non-crystalline HfO2 layer over a non-crystalline InGaZnO4 underlayer, model's 45 O atoms bonded to three Hf in the amorphous HfO2 in a stack; PBEsol on HSE06 geometries (remark: atoms' shifts narrowly missed their lab check; one small model of the interface; the band offset between the layers probably has the wrong sign); average initial-state binding-energy shift ΔEB of the O 1s level from its mean in the interior of the amorphous InGaZnO4: -0.78 eV; lowest value of the initial-state O 1s core-level shift (CLS) with the mean line inside the a-InGaZnO4 layer taken as zero: -1.34 eV; maximum initial-state O 1s XPS chemical shift, measured from the mean peak position inside the amorphous InGaZnO4: -0.25 eV
disilicon dinitride oxide (Cmc21), palladium on the silicon site (Pd(Si)); DFT-HSE06 (remark: less sure for a partly filled d or f shell; the host's gap may be too narrow); triple acceptor level (-3/-2) above Ev: 5.00 eV; triple acceptor level (-3/-2) below Ec: 1.59 eV; transition level (-4/-3) above Ev: 5.52 eV; transition level (-4/-3) below Ec: 1.07 eV
the gas-phase dissociative ionization e⁻ + InCl3(OH2) → InCl2(OH2)⁺ + Cl + 2 e⁻; B2GP-PLYP-D3(BJ)//ωB97X-D3(BJ) (remark: not checked against measurements); Eth (thermochemical, 0 K): 11.05 eV
clean α-Al2O3(0001) surface, Ta atom (bonded to 5 Cl, and to 3 O of the surface) of intact adsorbed TaCl5, coverage 0.73 per nm²; HSE06 ΔSCF on r2SCAN+rVV10 geometries (remark: its lab check passed, but had no case like this; its calibration, in a metal, may not carry over; less sure, as electrons probably drifted into a level that the hole pulls down; less sure for a transition metal in a compound); binding energy Eb of the tantalum 4f7/2 level with respect to the vacuum level of the surface without adsorbates (calibrated to one measured line): 32.49 eV
gas-phase reaction Zr(NMe2)3(OAc) → Zr(NMe2)3 + OAc; r2SCAN-D4//PBE0-D3(BJ) (remark: not checked against measurements; the functionals disagree widely); DH_298 (bond dissociation enthalpy): 505.4 kJ mol⁻¹
hydrogenated amorphous silicon carbonitride (SiCN:H) with 21% H (modelled as Si46N32C26H28), one HF molecule, at one cell's lowest site, centred 2.07 Å from the nearest atom of the undisturbed glass, closest contact H to N 1.44 Å, at rest; r2SCAN+rVV10 (remark: the glass is a bond-switching model; for the intact gas, which may also react with the glass); molecular Bader charge: -0.13 e; bond length of the molecule: 1.046 Å; largest single-atom displacement of the glass network: 0.10 Å; strain energy E_strain of the host glass: 0.10 eV
gas-phase ligand exchange Cu(hfac)(vtms) + AlH3 → CuH(vtms) + AlH2(hfac), hfac: hexafluoroacetylacetonate, vtms: vinyltrimethylsilane, SiC5H12; transition-state theory with Eckart tunneling on r2SCAN-D4//ωB97X-D3(BJ) (remark: not checked against measurements; in ωB97M-V at 300 °C it's limited by collisions, so only an upper bound; overstated, as the saddle lies below the reactants); common logarithm of the high-pressure limiting rate coefficient in cm³ molecule⁻¹ s⁻¹ at 100 °C: -9.4; common logarithm of the high-pressure limiting rate coefficient in cm³ molecule⁻¹ s⁻¹ at 200 °C: -9.3; common logarithm of the high-pressure limiting rate coefficient in cm³ molecule⁻¹ s⁻¹ at 300 °C: -9.3; common logarithm of the high-pressure limiting rate coefficient in cm³ molecule⁻¹ s⁻¹ at 400 °C: -9.2
Si(OSiH3)2(OH)-Cl + HF2⁻ (aqueous Si–Cl cleavage, cluster model of residual Cl in SiO2), 3 further explicit waters, etchant at 1 mol/L, an alternative to the lowest path found, associative path; ωB97M-V/SMD//B3LYP-D4 (remark: this method missed its lab check); free energy of activation ΔG_act (25 °C, max. rise from reactants or any prior minimum): 38.5 kJ mol⁻¹
In-Ga-Zn oxide (amorphous, 5:1:3 metal atomic ratio), O atom (bonded to 2 In, 1 Ga and 1 Zn; 2.71 Å from the defect) at an O vacancy holding two H (charge 0; as two H on metals; the missing O was bonded to 2 In and 1 Zn; nearest metals In at 2.1 Å, In at 2.1 Å, Zn at 2.2 Å, In at 3.2 Å and Zn at 3.2 Å); LAK on r2SCAN geometries (remark: such values missed their lab check; a learned potential made the glass; the sign means little, as η is near 1); ¹⁷O quadrupolar coupling constant C_Q: -1.78 MHz
In-Ga-Zn oxide (amorphous, 5:1:6 metal atomic ratio), Zn atom (bonded to 4 O; 3.72 Å from the defect) at an O vacancy (charge +2; the missing O was bonded to 4 In; nearest metals In at 1.7 Å, In at 2.1 Å, In at 2.3 Å, In at 2.5 Å and Zn at 3.2 Å); LAK on r2SCAN geometries (remark: such values missed their lab check; a learned potential made the glass; includes a lasting rearrangement of the glass); ⁶⁷Zn quadrupole coupling C_Q (eQV_zz/h): 23.9 MHz
monoclinic hafnia (P21/c), interstitial nitrogen atom next to silicon on the hafnium site (N(i)–Si(Hf)), charge +3; DFT-r2SCAN; mean Bader charge per atom for 2 Hf atoms lying 3.5 Å from the defect center: 2.65 e; Q_O (Bader, single atom at r = 3.5 Å from the defect centre): -1.31 e; mean Bader charge per atom for 2 Hf atoms lying 3.7 Å from the defect center: 2.65 e; Q_O (Bader, single atom at r = 3.9 Å from the defect centre): -1.34 e
substitutional Mn at the Al site of the Σ5 (310)[001] symmetric tilt grain boundary in CsCl-type RhAl, one solute atom per 0.84 nm²; RPBE (remark: not checked against measurements); change in ideal work of separation per segregant atom, Rice-Wang thermodynamic model, segregant remaining at its as-fractured site (negative if embrittling): 0.07 eV
reaction PtO(OH)⁺(g) → PtO⁺(g) + OH(g); ωB97M-V//ωB97X-D3(BJ) (remark: not checked against measurements; unsure, as CCSD(T) disagrees; the double hybrid and the other functionals disagree); dissociation energy D_0: 3.05 eV
reaction Ni(EtCp)* → Ni(cyclo[C(CHCH3)CHCHCHCH])* + H* on Si-terminated NiSi2(111); r2SCAN+rVV10//rev-vdW-DF2 (remark: this method puts whole depositions too far uphill; a bond is so stretched that an adsorbate may be little more than its pieces); ΔE of reaction with adsorbates at infinite separation: -0.20 eV
gas-phase dissociation SiH2(SiMe3)⁺ → SiH2⁺ + SiMe3; ωB97M-V//ωB97X-D3(BJ) (remark: not checked against measurements); dissociation energy D_0: 4.57 eV
dissociative electron attachment to gas-phase SnF2Cl2 yielding F⁻ and SnFCl2; PBE0-D3(BJ)//ωB97X-D3(BJ) (remark: not checked against measurements); Eth (thermochemical, 0 K): 1.20 eV